Simulation summary

| Compound | Symmetry | Case | Theory | Remark | Result |
|---|---|---|---|---|---|
| TiTa2Ru4Al | - | (110) film, about 9 Å thick, with Ga for the outermost Al | HISS | - | DOS within ~0.2 eV of EF 0.255 states/eV per atom |
| V4InAlC2 | P-6m2 | neutral In-on-Al antisite, 32-atom cell, from the pure elements | DFT-HSE06 | doubtful: it includes the strain energy of another functional's geometry | formation energy 0.68 eV |
| Pb2FeBiO6(010) surface | C2/m, no. 12 | 8.5 Å film | DFT-r2SCAN | not the ground state | CBM depth below vacuum 4.86 eV |
| WRu3(100) surface | I4/mmm, no. 139 | 5.7 Å film | DFT-PBEsol | - | surface energy 3.58 J/m^2 |
| NiSe(001) surface | P42/mnm, no. 136 | 10.7 Å film | DFT-PBEsol | - | surface energy 0.87 J/m^2 |
| Hf3P | I-4, no. 82 | - | PET-OMat-S (machine-learned potential) | - | stiffness matrix element C44 67.64 GPa; Poisson's ratio from the Hill-averaged bulk and shear moduli 0.274 |
| ZrMo2Se4Te2 | - | neutral Te vacancy (next to 1 Mo and 2 Zr) in a sheet, 27-atom cell | DFT (LDA) | - | DOS within ~0.4 eV of EF 0.447 states/eV per atom |
| FeNi5B6 | Amm2, no. 38 | neutral B vacancy defect (VB) (site 2 of 4), 36-atom cell, from the pure elements | BEEF-vdW | doubtful: it includes the strain energy of another functional's geometry | formation energy 0.16 eV |